Calculated properties

hydroxylated α-Al2O3(0001) with a bridging OH density of 15.3 nm⁻², band of the antisymmetric C-H stretch of CH3 bonded to N (the lower in wavenumber of 2 such; 2 modes per cell) at the reacting site before the step O-H* + O-SiMe2(NMe2)* → (O)2SiMe2* + HNMe2 (earlier: SiMe2(NMe2)2 binds at O-H and loses NMe2 as HNMe2), slab model with a cell area of 1.4 nm² by r²SCAN+rVV10 (remark: such values missed their lab check in r2SCAN+rVV10) → harmonic wavenumber (intensity-weighted mean) 2987 cm-1, anharmonic wavenumber (Morse estimate) 2852 cm-1, harmonic wavenumber with D in place of H 2211 cm-1
amorphous indium-zinc oxide (2:1 In:Zn), O atom (bonded to 3 In at 2.07 to 2.17 Å), undefected host, quenched structure no. 6 by r²SCAN with semicore states (remark: such values missed their lab check; a learned potential made the glass) → quadrupole coupling C_Q of ¹⁷O 5.74 MHz
initially bare Mo(100), then modified (added F: 7.6 per nm²), recoil ejection of MoF from the surface, kick along the outward normal to the group MoF as a whole with ligands that it shared with its neighbours, which has 8 Mo-Mo and 1 F-Mo bonds to the surface and whose Mo lies 1.60 Å below the highest atom, 0.79 nm² cell at 0 K, one trajectory after a recoil of 7.767 eV by r²SCAN molecular dynamics → force pulling the MoF back (at 174.03 fs) 0.51 eV/Å, force pulling the MoF back (at 219.8 fs) 0.20 eV/Å
reaction Rh(acac)3* + H* → Rh(acac)2* + Hacac* on Rh(211) precovered with 10.1 H per nm², 1.78 nm² cell, Hacac: acetylacetone (enol), acac: acetylacetonate by optB88-vdW//rev-vdW-DF2 (remark: the same calculation in rev-vdW-DF2 missed its lab check on clean surfaces' barriers; the barrier may be too low, as DFT didn't follow the whole path; a lower path may have been missed; only an estimate, as no saddle converged) → activation barrier from the separately adsorbed reactants 1.90 eV
α-cristobalite SiO2(101) with 4.9 single silanols per nm², reaction O-Al(iBu)2* → O-AlH(iBu)* + Me2C=CH2 (β-hydride elimination; following O-H* + Al(iBu)3 → O-Al(iBu)2* + isobutane; the grafted Al is bonded to one O and one OH of the surface), 1.63 nm² cell by transition-state theory on HSE06-D3(BJ)//r²SCAN+rVV10 with a ωB97M-V cluster correction (remark: not checked against measurements; a higher saddle may lie on the way; the products lie above the transition state) → log10 of the rate constant of crossing the barrier in s⁻¹ (100 °C) -10.9, log10 of the rate constant of crossing the barrier in s⁻¹ (200 °C) -5.7, log10 of the rate constant of crossing the barrier in s⁻¹ (300 °C) -2.3, log10 of the rate constant of crossing the barrier in s⁻¹ (400 °C) 0.1
Al2 Au1 [Fm-3m], ruthenium diffusion via vacancies, Al-site substitutional–vacancy pair, vacancy also on the Al site by r²SCAN → Bader charge of Ru (at the transition state) -0.23 e, magnetic moment of Ru (at the transition state) 0.56 μB, relaxation volume (at the transition state) -0.8 Å³, shortest Ru-Au distance (at the transition state) 2.64 Å, shortest Ru-Al distance (at the transition state) 2.83 Å
In2O3 (space group Ia-3) with 6.25% of the In atoms replaced by Ce (1.9×10²¹ cm⁻³), periodic neutral impurity centers of point group 2, first coordination shell of 6 O, pristine r2SCAN lattice vectors, non-SOC calculation by TASK on r²SCAN geometries (remark: not checked against measurements; another form is close in energy, and other methods may prefer it; dopant states pin the Fermi level, so the carrier count is an estimate) → mean energy of the lowest majority-spin Ce f level in the conduction band (above the valence band edge) 3.73 eV, bottom of the lowest majority-spin Ce f level in the conduction band (above the valence band edge) 3.72 eV, top of the lowest majority-spin Ce f level in the conduction band (above the valence band edge) 3.75 eV, filling of the lowest majority-spin Ce f level in the conduction band 70 %, share on Ce of the lowest majority-spin Ce f level in the conduction band 98 %
rutile TiO2 with 3 Sb for Ti and 1 Li for Ti in 16 formula units, lowest arrangement found, stress-free, space group C2, the ideal rutile cell's axes a ≤ b, single domain at 0 K and fixed strain by PBEsol (remark: the same calculation in r2SCAN+rVV10 missed its lab check; the rutile cell can't hold a distortion that may lower it; a very soft mode makes the permittivity uncertain along one axis; functionals disagree over twofold along one direction; its symmetry isn't settled; undoped rutile TiO2 comes out much too soft) → lower bound on the mean static permittivity 520, lower bound on the static permittivity along a 630, lower bound on the static permittivity along b 830, static permittivity along c 114
Mg1 O1 [Fm-3m], Ti_{Mg}-Sc_{Mg} complex, charge 0, spin 3/2, about C2v symmetry, nucleus: Ti with 6 O at 2.17 to 2.23 Å, part of the defect and with the most spin by r²SCAN on HSE06 geometries (remark: not checked against measurements; the sign means little, as η is near 1) → quadrupole coupling eQVzz/h of ⁴⁷Ti -12.7 MHz
amorphous gallium-zinc oxide (1:1 Ga:Zn), Ga atom (neighbours O at 1.81, 1.81, 1.84 and 1.87 Å; nearest metal Zn at 2.81 Å), undefected host, quenched structure no. 8 by LAK ΔSCF on r²SCAN geometries (remark: not checked against measurements; a learned potential made the glass) → core-level Ga 2p binding-energy shift (relative to its element's mean in the defect-free film) -0.13 eV
layered Y-doped Pca2₁ HfO2, Y on 6.25% of cation sites filling adjacent cation planes ⊥ b in turn, with compensating vacancies on 1.56% of O sites, Hf30Y2O63 cell at its equilibrium lattice parameters by LDA (remark: not checked against measurements) → mean optical permittivity 5.09
tetragonal (P42/nmc) HfO2 with N on 3.12% of the anion sites and H on 3.12% of the anion sites, stress-free, Hf32O60N2H2 cell by HSE06 (remark: the same calculation in r2SCAN+rVV10 missed its lab check; the tetragonal cell is distorted, and is tetragonal only on average; linear only in small fields; functionals disagree widely) → mean static permittivity (at fixed strain) 41.3, lowest principal static permittivity (at fixed strain) 19.1, middle principal static permittivity (at fixed strain) 35.9, highest principal static permittivity (at fixed strain) 68.9
Al1 N1 Ti2 [P63/mmc], interstitial carbon diffusion, stable configuration: substitutional C on the N sublattice plus the ejected N atom by r²SCAN (remark: not checked against measurements; the lowest interstitial has a host atom off its site, which may take a high barrier to reach; in the undisturbed crystal it would dissolve less, bind to vacancies more strongly and perhaps move faster; reaching this path from the most stable site may cost more) → migration barrier for diffusion within the (001) plane (without zero-point energy) 1.87 eV, migration barrier for diffusion within the (001) plane (with zero-point energy) 1.82 eV
bulk solid phase of InF3 [R-3c], etch reaction InF3(s) + H2O(g) → InF2(OH)(g) + HF(g) by HSE06-D3(BJ)//r²SCAN+rVV10 (remark: only r2SCAN+rVV10 has a lab check's verdict) → overall reaction energy per atom removed 3.54 eV
SiH3SiH2 adsorbed on Ni-terminated δ-Ni2Si(100) (axes b < a < c) precovered with 13.4 Si per nm², 1.05 nm² cell by r²SCAN+rVV10//rev-vdW-DF2 (remark: the same calculation in rev-vdW-DF2 missed its lab check on clean surfaces; the surface itself rearranges) → formation energy (against SiH4(g) and H2(g)) -1.29 eV
Y,P co-doped antipolar orthorhombic Pbca HfO2 with 6.25% Y and 6.25% P on the cation sites, unstressed, disorder represented by a single Hf28Y2P2O64 quasirandom cell by r²SCAN+rVV10 → effective coordination number of O 3.0, mean bond length of O 2.055 Å
Ni at the (11-23)[1-100] symmetric tilt grain boundary in hcp Ru, one solute atom per 0.83 nm² by PBEsol (remark: only its sign in r2SCAN was checked against measurements) → Rice-Wang change in the work of separation per solute atom (negative if embrittling) (solute at its most stable site on either fracture surface) -0.56 eV
amorphous indium-zinc oxide (1:5 In:Zn), O atom (bonded to 1 In and 3 Zn; to 1 In and 2 Zn without the defect; 2.71 Å from the defect) at interstitial H (charge +1; as a hydroxyl; nearest metals Zn at 2.2 Å, Zn at 2.4 Å, Zn at 2.6 Å, Zn at 2.7 Å and In at 2.8 Å) by r²SCAN (remark: such values missed their lab check; a learned potential made the glass) → quadrupole coupling C_Q of ¹⁷O 2.44 MHz, field-gradient asymmetry η 0.56
dissociation of adsorbed HCl into adsorbed Cl and H on the Si-terminated (112) surface of tetragonal WSi2 precovered with 8.0 Cl per nm², periodic surface cell of 1.24 square nanometres by harmonic transition-state theory on rev-vdW-DF2 (remark: this method missed its lab check on clean surfaces' barriers; the layer has a lower arrangement that the search missed; the surface itself rearranges; counts from the reactant's rearranged layer; may include a further rebuilding of the surface) → log10 of the reaction probability per collision from the gas (300 °C, if the layer doesn't block it) -5.4
ZrN [Fm-3m], He trapped at a vacancy of N, He next to 3 Zr and 3 N by r²SCAN (remark: rough, from a coarse k-mesh) → relaxation volume 4.1 Å³
the reaction Si2H6* → 2 SiH3* on Ru/Si-terminated CsCl-type RuSi(110) precovered with 2.1 tmm per nm², 0.97 nm² cell, tmm: trimethylenemethane by rev-vdW-DF2 → Si-Si distance in the transition state (breaking bond) 3.14 Å, magnitude of the transition state's imaginary frequency (rigid slab) 287 cm-1, net Bader charge on the adsorbate in the transition state 0.13 e, zero-point correction to the forward barrier -0.03 eV
a C dangling bond (backed by three Si) with N in place of the C near the interface of Al2O3 on 4H-SiC(0001), 1.0 Å into the 4H-SiC from interface 2, the C face, (000-1), of 4H-SiC against Al2O3 by HSE06 (remark: one site in one model; not checked against measurements) → passivation reaction energy (negative if exothermic) exchanging atoms with N2 molecules and graphite (Fermi level at mid-gap of 4H-SiC) -3.07 eV
bare W(110) surface, surface W atom (bonded to 10 W, and to C and O of the adsorbate; level with the adsorbate-free surface's top heavy atom; one of 2 alike) beside the adsorbed product of the step Co(C5H5)(CO)* → Co(C5H5)* + CO* (earlier: CoCp(CO)2 dissociates at its bond to CO), adsorbed at an areal density of 0.88/nm² by PBEsol ΔSCF on r²SCAN+rVV10 geometries (remark: its lab check passed, but had no case like this; the product may have lower forms) → core-level W 4f7/2 binding energy (from the Fermi level, calibrated to one measured line) 31.28 eV, core-level W 4f7/2 binding-energy shift (relative to the substrate's own line) -0.11 eV
h-BN [P63/mmc], B on N's site next to Si on B's site, at the measured lattice, charge -1 by r²SCAN → Bader charge of B (one atom 0.9 Å from the defect's centre) -0.41 e, Bader charge of B (mean over 2 atoms 1.7 Å from the defect's centre) 0.99 e, Bader charge of N (mean over 2 atoms 2.4 Å from the defect's centre) -2.27 e, Bader charge of N (mean over 2 atoms 2.6 Å from the defect's centre) -2.23 e, Bader charge of B (mean over 2 atoms 2.8 Å from the defect's centre) 2.22 e, Bader charge of N (mean over 2 atoms 2.9 Å from the defect's centre) -2.22 e
ordered Hf0.5Zr0.5O2 [Pc], W_{Hf} center, polar orthorhombic phase, Hf and Zr in alternate (001) planes, charge +1, spin 1/2, about C1 symmetry, nucleus: Zr with 7 O at 2.02 to 2.27 Å, 3.42 Å from the atom with the most spin by HSE06 (remark: hardly checked against measurements for such a metal; the isotropic part is numerically unsure by about 3 MHz; the isotropic part lacks core polarization) → principal ⁹¹Zr hyperfine value (smallest in size) -5.88 MHz, principal ⁹¹Zr hyperfine value (middle in size) -6.53 MHz, principal ⁹¹Zr hyperfine value (largest in size) -8.48 MHz
gaseous Sc(NH2)2, name: diamidoscandium by G0W0@ωB97X-D3(BJ)//ωB97X-D3(BJ) (remark: not checked against measurements) → binding energy of occupied level 1 (counted from the highest, with levels of like energy grouped) 5.8 eV, binding energy of occupied level 2 (counted from the highest, with levels of like energy grouped) 9.3 eV, binding energy of occupied level 3 (counted from the highest, with levels of like energy grouped) 12.0 eV, binding energy of occupied level 4 (counted from the highest, with levels of like energy grouped) 12.6 eV, binding energy of occupied level 5 (counted from the highest, with levels of like energy grouped) 15.6 eV, binding energy of occupied level 6 (counted from the highest, with levels of like energy grouped) 25.2 eV
initially bare α-MoO3(010), after adsorbing 3.1 HCl per nm², 1.29 nm² cell by r²SCAN+rVV10 (remark: a rebuilt layer, which a real surface needn't reach; the slab may be too thin) → mean Bader charge before the modification (lifted surface Mo bonded to 3 Cl of the added atoms) 2.80 e, mean Bader charge after the modification (lifted surface Mo bonded to 3 Cl of the added atoms) 2.50 e, mean length of the intact back bonds to O before the modification (lifted surface Mo bonded to 3 Cl of the added atoms) 1.750 Å, mean length of the intact back bonds to O after the modification (lifted surface Mo bonded to 3 Cl of the added atoms) 2.184 Å
h-BN-like ZnS with 33.3% Ca substitution on the cation sublattice, layers constrained to be planar, unstressed, disorder represented by a single Zn32Ca16S48 quasirandom cell by HSE06 on r²SCAN+rVV10 geometries (remark: not checked against measurements) → energy relative to the wurtzite phase 144.1 meV per formula unit
diffusion of F toward the bulk at the Co/Si-terminated CoSi2(110) surface, initial state: most stable surface site, final state: most stable subsurface site down to 2.15 Å, moving atom: the most weakly adsorbed of 4 F per cell (4.9 nm⁻²), others remain adsorbed by BEEF-vdW + harmonic transition-state theory on rescaled rev-vdW-DF2 geometries and vibrations (remark: not checked against measurements) → log10 of the rate constant in s⁻¹ (200 °C) -32.0, log10 of the rate constant in s⁻¹ (300 °C) -24.2, log10 of the rate constant in s⁻¹ (400 °C) -18.8
HCOOH* on Ir(211) with C5H5 preadsorbed at 1.6 nm⁻², periodic surface cell of 1.82 square nanometres by RPBE//rev-vdW-DF2 (remark: the same calculation in rev-vdW-DF2 missed its lab check on clean surfaces) → adsorption energy (negative if bound) -0.32 eV
gas-phase ligand exchange TaH3Cp2 + Al(CH3)3 → TaH2(CH3)Cp2 + AlH(CH3)2 by transition-state theory with Eckart tunneling on ωB97M-V//ωB97X-D3(BJ) (remark: not checked against measurements) → log10 of the reaction probability per collision (100 °C, high-pressure limit) -22.7, log10 of the reaction probability per collision (200 °C, high-pressure limit) -19.3, log10 of the reaction probability per collision (300 °C, high-pressure limit) -17.0, log10 of the reaction probability per collision (400 °C, high-pressure limit) -15.4
non-crystalline In–Ga–Zn oxide with [In]:[Ga]:[Zn] = 1:1:4, O atom (bonded to 2 In and 2 Zn; 3.33 Å from the defect) at an O vacancy holding one H (charge -1; as H on metal; the missing O was bonded to 1 In, 1 Ga and 2 Zn; nearest metals Ga at 1.9 Å, Zn at 2.1 Å, In at 2.4 Å, Zn at 2.6 Å and In at 3.3 Å) by r²SCAN (remark: such values missed their lab check; a learned potential made the glass; it may ionize in a larger cell; metals trap two of the electrons, and in HSE06 such forms are almost never as stable as charge +1) → quadrupole coupling C_Q of ¹⁷O 2.64 MHz, field-gradient asymmetry η 0.37